HSE06 gives Ti5Co3 (P63/mcm) a density of electronic states g(E) within roughly 0.4 eV on either side of the Fermi level of 0.774 states/eV per atom.
HSE06+D3 gives Bi4SSe4Te (Cm) a formation energy referenced to the Cm phases of Bi4STe5 and Bi4SSe5 of -3.789 meV atom⁻¹.
PBE0-1/3 gives neutral Li at an interstitial site in AlBr4 (P-1) (30 atoms/cell) (remark: doubtful) a calculated largest gap near EF of 3.391 eV.
vdW-DF-C09 gives a Cs2F4V(0 0 1) slab (I4/mmm) (film thickness 7.3 Å) (remark: not the ground state; doubtful: it includes the strain energy of another functional's geometry) a surface energy per unit area of 0.24 J/m^2.
r²SCAN gives Cd6STe5 (P3m1) an a-axis length of 4.557 angstrom and a cell length c of 22.37 angstrom.
r²SCAN gives a neutral Pt-on-Au antisite in PtPd3Au2 (P4/mmm) (24-atom cell) a density of electronic states g(E) within roughly 0.4 eV on either side of the Fermi level of 1.118 states/eV per atom.
HSE06 gives Pb substituting for Si (site 2 of 4) in 8H-SiC (P63mc) (12.5% Pb) an a-axis length of 3.146 angstrom, a cell length c of 20.74 angstrom, an avg. dopant–NN distance (4 neighbors) of 2.144 angstrom and a relative change in volume per atom of 8.268 %.
PBEsol predicts that a Ni5Ti(0 1 0) slab (Cmmm) (film thickness 5.3 Å) has a work function Φ of 4.66 eV.
HSEsol gives Sn5SiGe4 (Cm) a calculated E_gap of 0.00 eV.
r²SCAN gives NiPtRu6W4 (P1) a formation enthalpy of 0.11 eV atom⁻¹.
SevenNet-0 (machine-learned potential) gives an Al4CoRhRu2(11-20) slab (R3m) (film thickness 8.3 Å) a surface energy per unit area of 2.18 J/m^2.
optB88-vdW predicts that an AlLuMgO4(11-20) slab (R3m) (film thickness 5.0 Å) has an electron affinity (EA) of 2.16 eV.
PBEsol predicts that Hf6GeAs2 (P-62m) has an atomic volume of 18.7 Å^3/atom.
PBEsol gives a Pd dopant on an Ag site in AgBa3Sr (Pm-3m) (14.3% Pd substitution) a density of electronic states g(E) within roughly 0.4 eV on either side of the Fermi level of 1.134 states/eV per atom.
r²SCAN gives BaSe3Sr3Te (Immm) a K0 of 40 GPa.
rev-vdW-DF2 gives a Se dopant on a Ru site in Ca2O7Ru2 (I41/amd) (1 out of 8) a density of electronic states g(E) within roughly 0.4 eV on either side of the Fermi level of 0.666 states/eV per atom.